[DFT-LDA] gadolinium-doped wurtzite AlN (16.7% of cation sites), (0001) film at +1% biaxial strain, one quasi-random Al40Gd8N48 cell (remark: the same calculation in r2SCAN+rVV10 missed its lab check): electromechanical coupling kt² = 11.8 %
[DFT (r2SCAN)] amorphous In-Zn-O with In:Zn = 2:1, O atom (bonded to 2 In and 2 Zn; 3.15 Å from the defect) at interstitial H (charge +1; as a hydroxyl; nearest metals Zn at 2.3 Å, In at 2.6 Å, In at 2.7 Å, In at 2.8 Å and In at 2.8 Å) (remark: such values missed their lab check; a learned potential made the glass): quadrupole coupling C_Q of ¹⁷O = 1.46 MHz, field-gradient asymmetry η = 0.79
[hybrid DFT (HSE06)] H_i close to the Si(001)–Si3N4 boundary, 2.1 Å into the Si from interface 1, bonded to 1 Si at charge +1, bonded to 1 Si at charge -1, Fermi level at the VBM of Si, against H2 molecules (remark: one site in one model; not checked against measurements): formation energy (charge 0) = 0.71 eV, formation energy (charge -1) = 2.02 eV
[detailed balance with unit sticking on optB88-vdW//rev-vdW-DF2] adsorbed CHCCHCO on Ru(10-11) (remark: the same calculation in rev-vdW-DF2 missed its lab check on binding energies): log10 of the desorption rate constant in s⁻¹ (200 °C) = -32.2, log10 of the desorption rate constant in s⁻¹ (300 °C) = -23.1, log10 of the desorption rate constant in s⁻¹ (400 °C) = -16.7
[HSE06 on r2SCAN geometries] a-InGaZnO (In:Ga:Zn = 3:1:2), O atom (bonded to 2 In and 1 Ga; 2.83 Å from the defect) at an O vacancy (charge 0; the missing O was bonded to 1 In, 1 Ga and 2 Zn; nearest metals In at 1.4 Å, Zn at 1.8 Å, Zn at 2.6 Å, Ga at 3.0 Å and Ga at 3.6 Å) (remark: such values missed their lab check; a learned potential made the glass): quadrupole coupling C_Q of ¹⁷O = 4.30 MHz
[PBEsol (partly with r2SCAN force constants) + T-matrix and Boltzmann transport] GaSb-I, Te_{Sb} defect, charge +1, no free-carrier scattering (remark: the same calculation in r2SCAN missed its lab check on dopants that give free carriers; the defect's scattering is probably a little low; the host's gap nearly or wholly closes in this functional): lattice thermal conductivity at 300 K (1e17 defects/cm³) = 29.9 W/(m K), lattice thermal conductivity at 300 K (1e18 defects/cm³) = 29.9 W/(m K), lattice thermal conductivity at 300 K (1e19 defects/cm³) = 29.5 W/(m K), lattice thermal conductivity at 300 K (1e20 defects/cm³) = 26.5 W/(m K), lattice thermal conductivity at 300 K (1e21 defects/cm³) = 16.3 W/(m K)
[RPBE//r2SCAN+rVV10] otherwise clean GaAs(111)B-2×2, reaction C2H5* → C2H5(g) (desorption of a radical) at a surface As adatom, a neighbouring As bears nothing, 1.66 nm² cell (remark: not checked against measurements): desorption energy = 0.44 eV
[DFT (r2SCAN)] CuAu-I ordered In0.5Ga0.5As [P-4m2], O_{As} defect, In and Ga in alternate (001) planes (the real alloy is mostly random), charge +1 (remark: such values missed their lab check, which had only other elements; one k-point can split like atoms by about 0.3 eV): initial-state Ga 2p binding-energy shift from the perfect crystal (one atom 1.9 Å from the defect's centre) = 0.32 eV, initial-state In 3d binding-energy shift from the perfect crystal (mean over 2 atoms 2.2 Å from the defect's centre) = 0.70 eV, initial-state Ga 2p binding-energy shift from the perfect crystal (one atom 3.7 Å from the defect's centre) = 0.71 eV, initial-state In 3d binding-energy shift from the perfect crystal (mean over 2 atoms 4.4 Å from the defect's centre) = 0.07 eV
[RPBE on r2SCAN+rVV10 geometries] single Na atom on freestanding 1H-WSe2 monolayer with an Se divacancy formed by removing the top and bottom Se atoms of one column (remark: not checked against measurements): barrier to pass through the sheet from where it lands = 5.29 eV
[ωB97M-V//ωB97X-D3(BJ)] gas-phase dissociation ZnMe(NEtMe)⁺ → ZnMe⁺ + NEtMe (remark: not checked against measurements): dissociation energy at 0 K = 2.99 eV
[hybrid DFT (HSE06)] substitutional Ag on the W site in freestanding 2H-WS2 monolayer (remark: the spin is unsure; such sites, shapes and spins missed their lab check): net spin moment (charge -1) = 2 μB, net spin moment (charge -2) = 1 μB
[r2SCAN+rVV10] SiMe3(NHSiMe3) adsorbed on bare C54-TiSi2(001), coverage 0.64 per nm², intact (remark: not checked against measurements; the thin slab distorts; the surface is metastable, as it has a lower form; a bond of the surface opens): adsorption energy (negative if bound) = -1.19 eV